DFT results

KZrSbO5 in C2/c, on the lattice of KZrPO5
functional: r²SCAN
minimum optical phonon frequency ω_min at the Γ point (imaginary modes negative): -50.46 cm⁻¹
relative permittivity ε_r (electronic contribution, averaged over directions): 3.731
orientationally averaged refractive index in the long-wavelength limit: 1.932

CdZn3SeTe3 in Amm2
functional: PBEsol+D3(BJ)
minimum optical phonon frequency ω_min at the Γ point (imaginary modes negative): 34.90 cm⁻¹

MgAgZn2 in P4/mmm, at the lattice parameters of MgPdZn2
functional: r²SCAN
minimum optical phonon frequency ω_min at the Γ point (imaginary modes negative): 120.6 cm⁻¹

lonsdaleite elemental silicon, -2% biaxial strain parallel to (11-20)
functional: r²SCAN
minimum optical phonon frequency ω_min at the Γ point (imaginary modes negative): 95.75 cm⁻¹

Ba2SrO3 in P-3m1
functional: r²SCAN
minimum optical phonon frequency ω_min at the Γ point (imaginary modes negative): 57.51 cm⁻¹
Tr(κ_L)/3 at room temperature: 3.013 W/m·K
lattice thermal conductivity κ_⊥ (normal to c) at room temperature: 3.010 W/m·K
κ_L,c(300 K): 3.019 W/m·K
direction-averaged lattice contribution to the thermal conductivity at room temperature with every element isotopically pure: 3.018 W/m·K

MgZn2In2Se6 in P1, +2% biaxial strain parallel to (100)
functional: PBEsol
minimum optical phonon frequency ω_min at the Γ point (imaginary modes negative): 44.24 cm⁻¹

NbSi2 (niobium disilicide) in Cmcm, +1.2% biaxial strain parallel to (001)
functional: HSE06
minimum optical phonon frequency ω_min at the Γ point (imaginary modes negative): 100.8 cm⁻¹

SrPd2In in P63/mmc, under uniaxial strain of -1% in the [11-20] direction
functional: r²SCAN
minimum optical phonon frequency ω_min at the Γ point (imaginary modes negative): 36.80 cm⁻¹